Calculations on BaCN2 [R-3m] with DFT-HSE06 yield an ion-clamped dielectric constant of 3.01, an index of refraction (n) of 1.74, a birefringence δ of 0.388, a R (below Eg) of 0.072 and an electronic contribution to the polarizability of 7.85 Å³ per formula unit.